First-principles data

Compound & Space group & System & Method & Remark & Result \\
\hline
ordered In$_{0.25}$Al$_{0.75}$P & P-43m, #215 & germanium-on-aluminum substitution, alloy with an ordered atomic arrangement & DFT-HSE06 & - & distance from the Ge atom to its nearest neighbour, P (charge +1) 2.36 Å; displacement of the Ge atom from the lattice site (charge +1) 0.01 Å \\
amorphous TiSi$_{2}$O$_{6}$ network & - & one triplet O2 molecule, at one cell's bottleneck, in a ring of 3 Ti, 4 Si and 7 O atoms, centred 1.98 Å from the nearest atom of the undisturbed glass, closest contact O to O 2.39 Å & PBE0-D3(BJ) on r²SCAN+rVV10 geometries & not checked against measurements; a learned potential made the glass; the search can miss sites where the gas takes an electron or reacts & barrier to permeation (highest point of the easiest path through the glass, relative to the free gas) 0.69 eV; barrier to diffusion (highest point of the easiest path through the glass, relative to the lowest site) 0.95 eV \\
low-density a-InGaZnO$_{4}$ (ρ = 5.53 g/cm³) & - & Ga atom (bonded to 4 O; to 5 O without the defect; 2.42 Å from the defect) at an O vacancy (charge 0; the missing O was bonded to 2 In and 2 Ga; nearest metals Ga at 1.8 Å, In at 1.9 Å, Ga at 2.4 Å, In at 2.6 Å and Ga at 3.4 Å) & DFT-r2SCAN & such values missed their lab check; a learned potential made the glass & quadrupole coupling C_Q of ⁷¹Ga -20.2 MHz; field-gradient asymmetry η 0.30 \\
excess Co atom dissolved in OSG (SiCOH) with 1 methyl : 3 Si & - & charge state 0, averaged over the lowest-energy site in each cell & DD-PBE0 on r²SCAN geometries & not checked against measurements; the glass is a bond-switching model & solution energy (against a free Co atom) -0.24 eV \\
Si$_{3}$Ge (P-4m2) with a substitutional Te concentration of 2.5×10²⁰/cm³ (0.694% of Si lattice sites) & - & ordered alloy, neutral dopant supercell, mm2 site bonded to 2 Si and 2 Ge, cell not relaxed after doping (undoped r2SCAN lattice), no spin-orbit & TASK on r²SCAN geometries & not checked against measurements; another form is close in energy, and other methods may prefer it; its carriers are neither clearly free nor bound & shift of the valence band edge on doping (aligned at the host's cores) -0.026 eV; spectral weight kept by the valence band edge 98 %; share of the valence band edge on Te 0.6 %; shift of the conduction band edge on doping (aligned at the host's cores) -0.056 eV; spectral weight kept by the conduction band edge 98 %; share of the conduction band edge on Te 1.9 % \\
2H-molybdenum ditelluride & P6$_{3}$/mmc, #194 & beryllium-on-molybdenum substitution, Δμ$_{i}$ = 0 for all elements, relative to the elemental phases & DFT-HSE06 & a hybrid suits this metal reservoir poorly; not checked against measurements & formation energy with Fermi level in mid gap 2.89 eV; most stable charge with Fermi level in mid gap -1 e; formation energy with Fermi level at valence band top (charge +1) 2.92 eV; formation energy with Fermi level at valence band top (charge -1) 3.50 eV; formation energy with Fermi level at valence band top (charge -2) 4.38 eV \\
W/o-Hf$_{0.5}$Zr$_{0.5}$O$_{2}$/W stack in short circuit ((001)-oriented Pca2_1 film, (110)-oriented metal) & - & 8 cation planes thick, ordered alloy, bcc W strained to fit the film, abrupt single-domain model, polarization counted from cubic fluorite, with 1 O added for each outermost cation at its top interface, polarized away from the top interface & LDA on r²SCAN+rVV10 geometries & not checked against measurements & out-of-plane electric field in the film (negative if it opposes the polarization) 0.1 MV/cm \\
cubic boron arsenide & F-43m, #216 & interstitial nitrogen atom, at the lowest point of the migration energy curve & DFT-r2SCAN & not checked against measurements & relaxation volume (charge +1, Fermi level at the valence band top) 13.1 Å³; relaxation volume (charge +1, Fermi level at the conduction band bottom) 11.9 Å³ \\
gaseous Cu(acac)(C2Me2) & - & name: (acetylacetonato)(2-butyne)copper & binary-encounter-Bethe (BEB) theory on Hartree-Fock orbitals with an ωB97M-V threshold & not checked against measurements & total electron-impact ionization cross section at 8 eV 0.0240 Å²; total electron-impact ionization cross section at 10 eV 0.448 Å²; total electron-impact ionization cross section at 12 eV 1.17 Å²; total electron-impact ionization cross section at 15 eV 2.68 Å²; total electron-impact ionization cross section at 20 eV 7.10 Å²; total electron-impact ionization cross section at 30 eV 14.7 Å² \\
bare Si(001)-2×1 & - & band of the Ge-B stretch of BH2 bonded to two Ge (the lower in wavenumber of 2 such; one mode per cell) at the reacting site after the step BH3(g) → BH2* + H* (at the two atoms of one dimer (bare Ge and bare Ge)), simulation cell of 2.4 nm² & r²SCAN+rVV10 & not checked against measurements; the product may have lower forms & infrared intensity (per cell, field normal to the surface) 0.0 km/mol \\
cubic Y2O3 & Ia-3 & Al on Y's site next to Al on Y's site, charge 0, C1 symmetry, local vibrational mode: the 2nd highest of 3, mainly a stretch of O-Al & RPBE at r²SCAN's lattice & its lab check passed, but had no case like this; the structure may be metastable in r2SCAN; may lie within the host's longitudinal optical band & harmonic wavenumber 627 cm-1 \\
Sn replacing Si at the (112)[1-10] STGB in C11b WSi$_{2}$ & - & Γ = 1/0.82 atoms/nm² & DFT-r2SCAN & not checked against measurements; the solute relaxes over 1 Å off that site & segregation energy from a substitutional site in bulk WSi2 (negative if bound) (most stable site) -0.94 eV \\
clean Mo(110) & - & surface Mo atom (bonded to 10 Mo, and to Hf of the adsorbate; 0.1 Å below the adsorbate-free surface's top heavy atom) beside intact adsorbed Hf(OiPr)4, θ = 0.65 nm⁻² & r²SCAN ΔSCF on r²SCAN+rVV10 geometries & its lab check passed, but had no case like this & core-level Mo 3d5/2 binding energy (from the Fermi level, calibrated to one measured line) 227.41 eV; core-level Mo 3d5/2 binding-energy shift (relative to the substrate's own line) -0.49 eV; initial-state part of the Mo 3d5/2 shift (relative to the substrate's own line) -0.45 eV; final-state (screening) part of the Mo 3d5/2 shift (relative to the substrate's own line) -0.04 eV \\
dissociation of adsorbed Al(N(CH$_{3}$)$_{2}$)Br$_{2}$ into adsorbed AlBr$_{2}$ and adsorbed N(CH$_{3}$)$_{2}$ on Al-terminated D023-ZrAl$_{3}$(110) & - & - & r²SCAN+rVV10//rev-vdW-DF2 & the same calculation in rev-vdW-DF2 missed its lab check & activation barrier from the adsorbed reactant 0.88 eV; energy of the transition state relative to the gas-phase reactant -2.02 eV \\
regular Zn–O bond near the interface between amorphous InGaZn$_{4}$O$_{7}$ and amorphous HfO$_{2}$ on top of it & - & 1.9 Å into the amorphous InGaZn4O7 from interface 2, total charge 0, reaction: Zn-O + H2O → Zn-OH + H-O & r²SCAN+rVV10 & one path at one site in one model; the top is that of the reactants' approach, before the bond breaks; not checked against measurements & energy of the transition state relative to the neutral site alone and H2O in the gas 0.00 eV \\
Ge & Fd-3m & interstitial C at the perfect screw dislocation, Burgers vector 1/2⟨110⟩, line along ⟨110⟩, core structure: glide set, reconstructed with a double period, one defect per 16.1 Å of line & dielectric-dependent r²SCAN hybrid on r²SCAN geometries & the same calculation in r2SCAN missed its lab check in Si; an electronic state is unsure & binding energy to the dislocation (positive if they attract, charge 0) 2.32 eV \\
F_O in amorphous In-Ga-Zn-O (In:Ga:Zn = 1:3:2) & - & in place of an O atom that had three Ga neighbors at 1.87, 1.87 and 1.88 Å, Fermi level at the bottom of the conduction band, with 1/2 F$_{2}$ and 1/2 O$_{2}$ as references & DFT-r2SCAN & a learned potential made the glass; not checked against measurements; one site in one model & formation energy (charge +1) -0.08 eV \\
(0001) slab in vacuum with 7 cation layers cleaved from bulk wurtzite ZnO (space group P6_3mc) & - & p(2×2), +P face capped with 2 OH⁻ and −P face with 2 H⁺, 1 Be on Zn sites per 36 Å², dopants in the top cation layer of the −P face & PBEsol on r²SCAN+rVV10 geometries & the same calculation in r2SCAN+rVV10 missed its lab check & segregation energy from the film's middle (negative if favorable) -0.293 eV per Be \\
transition state of the gas-phase protolysis MgCp2 + CH3OH → Mg(CH3O)Cp + CpH & - & on the singlet potential energy surface & ωB97X-D3(BJ) & - & H-C distance (forming bond) 1.26 Å; H-C Mayer bond order (forming bond) 0.61 \\
amorphous multicomponent oxide with In, Ga and Zn cations in a mole ratio of 5:1:3 & - & O atom (of those within 4 Å) whose 1s level changes most at an O vacancy (charge +2) & r²SCAN with a full core hole & such values missed their lab check; a learned potential made the glass; some sites aren't minima in HSE06; some sites include a lasting rearrangement of the glass & shift of the centroid of the O K-edge absorption (relative to the same atom without the defect, mean over 27 sites) 0.02 eV; shift of the centroid of the O K-edge absorption (relative to the same atom without the defect, lowest of 27 sites) -0.45 eV; shift of the centroid of the O K-edge absorption (relative to the same atom without the defect, highest of 27 sites) 0.60 eV; scatter (1σ) of the shift of the centroid of the O K-edge absorption (over 27 sites) 0.25 eV; shift of the centroid of the O K-edge absorption (relative to the same atom without the defect, mean over the 6 sites where it's bonded to 2 In and 2 Zn) 0.04 eV; shift of the centroid of the O K-edge absorption (relative to the same atom without the defect, mean over the 5 sites where it's bonded to 3 In and 1 Zn) -0.09 eV \\
bare InP(110) & - & band of the antisymmetric deformation of CH3 bonded to N (3 modes per cell) at the reacting site after the step SiMe3(NMe2) → SiMe3* + NMe2*, 1.5 nm² cell & DFT-PBEsol & the product may have lower forms & harmonic wavenumber (intensity-weighted mean) 1419 cm-1 \\
wurtzite gallium nitride & - & lithium-on-gallium substitution adjacent to a magnesium-on-gallium substitution, spin magnetic moments of 2 and 1 μB in charge states -1 and -2, respectively & r²SCAN + one-dimensional multiphonon theory with HSE06 coupling & the pair isn't bound at some charges; from an extrapolated curve; near or past the s-wave limit, so it only shows fast capture; such values missed their lab check badly, and real capture can be far faster & direct multiphonon capture cross-section at 300 K (hole capture at charge -2) 3e-14 cm² \\
niobium nitride & P-6m2, #187 & interstitial fluorine atom, F incorporated from HF with loss of H$_{2}$, at its preferred site coordinated to 3 Nb and 6 N & DFT-r2SCAN & not checked against measurements & solution energy (without zero-point energy) 3.24 eV; solution energy (with zero-point energy) 3.24 eV \\
zinc-blende gallium arsenide & F-43m, #216 & antisite arsenic on the gallium sublattice adjacent to a missing gallium atom, spin magnetic moments of 1 and 0 μB in charge states 0 and -1, respectively & DFT-HSE06 & from an extrapolated curve; such values missed their lab check & relaxation energy (charge 0, from the geometry of charge -1) 0.13 eV; Huang Rhys factor (charge 0, from the geometry of charge -1) 11 \\